formula	system	method	remark	result
amorphous 1:1:4 indium-gallium-zinc oxide	O atom (bonded to 1 In and 2 Zn; 3.11 Å from the defect) at interstitial H (charge -1; as a hydroxyl; nearest metals Zn at 2.2 Å, Zn at 2.3 Å, In at 2.5 Å, Zn at 2.7 Å and Zn at 2.9 Å)	LAK on r2SCAN geometries	such values missed their lab check; a learned potential made the glass; metals trap two of the electrons, and in HSE06 such forms are almost never as stable as charge +1; includes a lasting rearrangement of the glass	¹⁷O QCC (C_Q) 3.46 MHz
amorphous 5:1:6 indium-gallium-zinc oxide	O atom (bonded to 3 In and 1 Zn; 3.88 Å from the defect) at an O vacancy holding one H (charge +1; as H on metal; the missing O was bonded to 4 In; nearest metals In at 1.9 Å, In at 2.3 Å, In at 2.3 Å, In at 2.4 Å and In at 3.8 Å)	HSE06 on r2SCAN geometries	such values missed their lab check; a learned potential made the glass	¹⁷O QCC (C_Q) -0.60 MHz
reduced-density amorphous InGaZnO4 (ρ = 5.24 g cm⁻³)	O atom (bonded to 1 In and 2 Ga; 3.89 Å from the defect) at an O vacancy (charge 0; the missing O was bonded to 2 In and 1 Zn; nearest metals In at 1.8 Å, Zn at 2.1 Å, In at 2.5 Å, Ga at 3.1 Å and Ga at 3.6 Å)	HSE06 on r2SCAN geometries	such values missed their lab check; a learned potential made the glass; the sign means little, as η is near 1	¹⁷O QCC (C_Q) -5.60 MHz
amorphous In-Ga oxide (In:Ga = 3:1)	O atom (bonded to 2 In and 2 Ga; 3.83 Å from the defect) at an O vacancy (charge 0; the missing O was bonded to 1 In and 2 Ga; nearest metals Ga at 2.0 Å, In at 2.0 Å, Ga at 2.7 Å, Ga at 3.2 Å and In at 3.5 Å)	LAK on r2SCAN geometries	such values missed their lab check; a learned potential made the glass	¹⁷O QCC (C_Q) -1.93 MHz
am-In2O3	O atom (bonded to 3 In at 2.05 to 2.19 Å), defect-free, quenched sample 2	HSE06 on r2SCAN geometries	such values missed their lab check; a learned potential made the glass	¹⁷O QCC (C_Q) 3.24 MHz
amorphous 3:1:1 indium-gallium-zinc oxide	O atom (bonded to 4 In; 3.32 Å from the defect) at interstitial H (charge -1; as a hydroxyl; nearest metals In at 2.7 Å, In at 2.7 Å, In at 3.0 Å, In at 3.3 Å and In at 3.5 Å)	LAK on r2SCAN geometries	such values missed their lab check; a learned potential made the glass; it may ionize in a larger cell; metals trap two of the electrons, and in HSE06 such forms are almost never as stable as charge +1	¹⁷O QCC (C_Q) 3.04 MHz
amorphous In-Ga-Zn oxide (In:Ga:Zn = 4:1:1)	O atom (neighbours In at 2.10 Å (which has 5 O), In at 2.20 Å (6 O), In at 2.24 Å (6 O), In at 2.25 Å (6 O); 2.66 Å from the defect) at interstitial H (charge -1; as H on metal; nearest metals Zn at 1.7 Å, In at 2.3 Å, In at 2.4 Å, In at 2.5 Å and In at 3.0 Å)	HSE06 on r2SCAN geometries	such values missed their lab check; a learned potential made the glass; usually not the lowest form at this charge; includes a lasting rearrangement of the glass	¹⁷O QCC (C_Q) -2.52 MHz; asymmetry parameter η of the electric field gradient tensor 0.32
indium zinc oxide (amorphous, 1 In per 5 Zn)	O atom (bonded to 1 In and 3 Zn; 2.90 Å from the defect) at an O vacancy holding one H (charge -1; as H on metal; the missing O was bonded to 4 Zn; nearest metals Zn at 1.8 Å, Zn at 1.9 Å, Zn at 2.1 Å, Zn at 2.7 Å and Zn at 3.1 Å)	r²SCAN	such values missed their lab check; a learned potential made the glass; it may ionize in a larger cell; metals trap two of the electrons, and in HSE06 such forms are almost never as stable as charge +1	¹⁷O QCC (C_Q) 2.67 MHz; asymmetry parameter η of the electric field gradient tensor 0.80